First-principles data

| Crystal | Space group | System | Functional | Remark | Result |
|---|---|---|---|---|---|
| MgAl2O4 spinel | Fd-3m | S on O's site, in the growth that favours it most, with chemical potentials relative to the elements of 0 eV for S and -2.89 eV for O | r²SCAN with HSE06 band edges | not checked against measurements | energy of formation for net charge +2 with the electron chemical potential at the VBM -0.63 eV; energy of formation for net charge +1 with the electron chemical potential at the VBM 0.74 eV; energy of formation for net charge 0 with the electron chemical potential at the VBM 2.48 eV; defect formation energy at mid-gap 2.48 eV |
| zinc-blende GaP | - | Ga on the P site, charge +1, spin 3/2, about Td symmetry, nucleus: P with 4 Ga at 2.34 to 2.37 Å, 3.88 Å from the atom with the most spin, mean of 12 alike | DD-PBE0 on HSE06 geometries | the ground state is unsure | Voronoi spin population of the atom 0.060 electrons |
| rhombohedral YOF | R-3m | Ir on Y's site | DD-RSH-CAM | - | minimum Ir–O interatomic distance in charge state +4 1.71 Å; displacement of Ir from the lattice site in charge state +4 0.22 Å; minimum Ir–O interatomic distance in charge state +3 1.72 Å; displacement of Ir from the lattice site in charge state +3 0.26 Å; minimum Ir–O interatomic distance in charge state +2 1.83 Å; displacement of Ir from the lattice site in charge state +2 0.28 Å |
| cubic Al | Fm3̄m, no. 225 | Cu–Cu solute pair (both atoms on Al lattice sites), separated by 2.89 Å, their lattice sites by 2.82 Å, 4 host atoms adjacent to both, 108-site supercell | PBEsol on rescaled r²SCAN geometries | the same calculation in r2SCAN missed its lab check on indium's pairs in Cu and Ag; may not be converged with the k-mesh | E_bind (> 0 attractive, < 0 repulsive) 0.048 eV |
| hydroxylated (0001) surface of wurtzite ZnO with 5.6 bridging OH groups per nm² | - | B atom (in B2H6; bonded to 4 H) of reacted B2H6 (rearranged), adsorption density 0.92 nm⁻² | r²SCAN ΔSCF on r²SCAN+rVV10 geometries | its lab check passed, but had no case like this; the slab has an unscreened polarization field; the slab's own field lowers the top's lines by roughly 0.2 eV against the substrate's; other products may be lower | B 1s binding energy (referenced to the vacuum level of the adsorbate-free surface, calibrated to one measured line) 191.97 eV |
| amorphous mixed oxide of indium, gallium and zinc in the atomic proportions 1:1:2 | - | In atom (with a share of the trapped electrons; neighbours O at 2.15, 2.15, 2.22 and 2.31 Å; H at 2.37 Å; nearest metal Ga at 2.74 Å; 2.03 Å from the defect) at an O vacancy holding one H (charge -1; as H on metal; the missing O was bonded to 1 In, 1 Ga and 2 Zn; nearest metals In at 2.0 Å, Zn at 2.0 Å, Zn at 2.1 Å, Ga at 2.2 Å and Zn at 3.4 Å) | HSE06 ΔSCF on r²SCAN geometries | not checked against measurements; a learned potential made the glass; metals trap two of the electrons, and in HSE06 such forms are almost never as stable as charge +1; without the cell's charged background, about 0.2 eV higher per unit of positive charge | XPS chemical shift ΔEb of the In 3d level relative to its mean in the defect-free film -0.29 eV |
| a free-standing (010) film of 6 cation layers cut from polar orthorhombic (Pca21) Hf0.5Zr0.5O2 | - | polar axis c, Hf and Zr in alternate planes, at -3% biaxial strain, bare | r²SCAN+rVV10 | not checked against measurements; it may have no barrier to the lower form; only metastable | surface stress σs parallel to the 4.91 Å side of the cell (+ tensile, − compressive) 4.46 N/m; surface stress ⊥ 4.91 Å cell edge (+ tensile, − compressive) 6.55 N/m; magnitude of the shear component of the surface stress along the 4.91 Å axis 4.72 N/m |
| O vacancy with added NH near the interface of SiO2 on the polar faces of 4H-SiC (model 3) | - | depth 0.8 Å in a-SiO₂ from interface 1, on Si-face 4H-SiC (0001) | TASK | one site in one model; one charge is only metastable; the passivant doesn't stay bonded at the defect; includes a wider rearrangement of the stack; its rebonding leaves an atom further out short of a bond; the same calculation in HSE06 missed its lab check | +2/+1 CTL referenced to the 4H-SiC VBM -0.83 eV; +2/0 CTL referenced to the 4H-SiC VBM -1.03 eV |
| reaction AlH2(acac)* → AlH(acac)* + H* on Al-terminated NiAl(100) | - | acac: acetylacetonate | rev-vdW-DF2 | this method missed its lab check; a bond is so stretched that an adsorbate may be little more than its pieces | activation barrier relative to the adsorbed reactant 0.33 eV |
| layered hexagonal phase of ZnO with a cadmium cation fraction of 8.33%, constrained to stay flat | - | in-plane lattice fixed to that of wurtzite (0001) at +1% biaxial strain, one Zn₄₄Cd₄O₄₈ special quasirandom structure | HSE06 on r²SCAN+rVV10 geometries | not checked against measurements | valence band maximum relative to that of the wurtzite film, aligned at the anions 0.16 eV; lowest unoccupied level with respect to that of the wurtzite film, using the anions for alignment 0.41 eV |
| a-In-Ga-O (cation ratio In:Ga = 3:1) | - | O atom (bonded to 2 In and 1 Ga at 1.81 to 2.13 Å), melt-quench model no. 6, without defects | r²SCAN | such values missed their lab check; a learned potential made the glass | ¹⁷O quadrupole coupling C_Q (eQV_zz/h) 5.34 MHz; asymmetry ηQ of the quadrupole coupling tensor 0.66 |
| tetragonal TiSrO₃ | - | Ag replacing Ti, charge -1, spin 1, about C1 symmetry, nucleus: Sr with 12 O at 2.60 to 2.98 Å, 3.37 Å from the atom with the most spin, mean of 4 alike | PBEsol on HSE06 geometries | some of the distortion may be the host's own; the isotropic part lacks core polarization | a_iso(⁸⁷Sr) 0.56 MHz; axial part (A∥ − A_iso)/2 of the ⁸⁷Sr hyperfine interaction -0.03 MHz |
| inward H transport at the spin-polarized, ferromagnetic Ni(111) surface | - | inward hop of the weakest-bound H (10.5 nm⁻², 5/cell) from the most stable site at depth ≤2.15 Å to the most stable site at depth 2.15–4.3 Å, other adatoms remaining on the surface, no tunneling | r²SCAN+rVV10 + harmonic transition-state theory on rescaled rev-vdW-DF2 geometries and vibrations | not checked against measurements | log₁₀(k/s⁻¹) at 200 °C 6.7; log₁₀(k/s⁻¹) at 300 °C 7.8; log₁₀(k/s⁻¹) at 400 °C 8.6 |
| O–O bond cleavage (O₂* → 2 O*) on Ir(111) at a Cp precoverage of 1.2 per nm² | - | surface cell area 1.61 nm² | RPBE//rev-vdW-DF2 | not checked against measurements | reaction energy at infinite separation of the adsorbed species -2.17 eV |
| Br-terminated Si(100)-(2×1), one Br per dimer atom, after substituting F for 0.8 Br per nm² | - | 1.18 nm² surface cell | r²SCAN+rVV10 | this method missed its lab check on level shifts | modification-induced vacuum level shift, measured against the potential deep inside the slab 0.07 eV |
| sinoite (Si₂N₂O) | - | Ca diffusing interstitially, path: the lowest for long-range travel along one line, charge +2 | PBEsol | not checked against measurements | lowest principal value of the migration dipole tensor, P_saddle − ⟨P_ground⟩ with the ground state averaged over its orientations (positive when it dilates the lattice) -3.0 eV; intermediate principal value of the saddle-point elastic dipole tensor relative to the orientation-averaged ground state (positive = expansive) -0.8 eV; ΔP_max, largest principal elastic dipole of the transition state after subtracting the orientation-averaged ground-state dipole (positive for dilatation of the crystal) 9.2 eV |
| low-density a-InGaZnO₄ model with ρ = 5.53 g·cm⁻³ | - | O atom (bonded to 1 In, 1 Ga and 1 Zn; 3.03 Å from the defect) at two interstitial H from a split H2 (charge 0; as one H on metal and a hydroxyl; the metals nearest to either H are Zn at 1.7 Å, Zn at 1.7 Å, Zn at 2.3 Å, Ga at 2.4 Å and Ga at 2.6 Å) | r²SCAN | such values missed their lab check; a learned potential made the glass | ¹⁷O quadrupole coupling C_Q (eQV_zz/h) 3.72 MHz; asymmetry ηQ of the quadrupole coupling tensor 0.52 |
| amorphous SiO_x (x = 1.75) in a supercell of composition Si₄₀O₇₀ | - | reaction Si-O + H2 → Si-H + H-O of one molecule with one Si-O bond, at one Si–O–Si linkage of 139°, 1.63 Å breaking bond selected for a low-energy final state, target Si bonded to 4 O, leaving O to 2 Si | r²SCAN+rVV10 | the glass is a bond-switching model | ZPE correction to the energy of the unreacted molecule next to the bond (relative to the free gas and bare glass) 0.04 eV; ZPE correction to the TS energy (relative to the gas-phase molecule and the empty glass) 0.12 eV; ZPE correction to ΔE_rxn (relative to the separated gas molecule and glass) 0.24 eV |
| cubic Zn₄SeS₃ | P4̄3m, no. 215 | F replacing S, ordered alloy | HSE06 | this method missed its lab check | most positive stable charge 1 e; lowest thermodynamically stable charge state -1 e |
| suspended 6-cation-layer-thick membrane cut parallel to the (101) plane of polar orthorhombic HfO₂ (Pmn2_1) | - | orientation indexed to a 3.4 × 5.1 × 3.8 Å cell, 2 H₂O taken up at each surface in every 26 Å² lateral cell, face naming from the as-cut polarization | one-shot HSE06 on r²SCAN+rVV10 orbitals and geometries | the same calculation in r2SCAN+rVV10 missed its lab check; the film left that phase as it relaxed, and what it became depends on the search; rough, as the bare film leaves this phase | binding energy per adsorbed H₂O relative to the pristine film (negative for favorable binding) -1.065 eV |
| Rh_Ru in RuAl(110) (Al/Ru-terminated, site depth 4.2 Å) | - | - | rev-vdW-DF2 | this method missed its lab check on pure metals | E_f(Rh_Ru) with respect to solid Rh and Ru -1.00 eV |
| gas-phase dissociative ionization e⁻ + PMe2(NEtMe) → PMe(NEtMe)⁺ + CH3 + 2 e⁻ | - | - | r²SCAN-D4//ωB97X-D3(BJ) | not checked against measurements | Eth (thermochemical, 0 K) 8.85 eV |
| theta-Al₂O₃ | - | interstitial H atom next to N replacing O, net charge -1, electron spin 1/2, host O site with 3 bonds to Al averaging 1.83 Å, symmetry close to Cs | r²SCAN on HSE06 geometries | this charge is never the stable one | total spin population on the Al atoms 0.34 electrons; total spin population on the H atoms 0.26 electrons; total spin population on the N atoms 0.12 electrons; total spin population on the O atoms 0.27 electrons |
| 4H-SiC | P6₃mc, no. 186 | Be replacing C, 4H polytype, charge +2, on the C site with 4 Si at 1.89 Å, atom: Be with 3 C at 1.83 to 1.84 Å and 6 Si at 2.20 to 2.44 Å, part of the defect | r²SCAN ΔSCF | such values missed their lab check, which had only other elements; functionals differ on Be's initial-state shifts | initial-state contribution to the Be 1s core-level shift relative to substitutional Be on the Si site in charge state -2 3.85 eV; final-state screening term in ΔEB(Be 1s) relative to Be_Si(q = -2) -0.21 eV |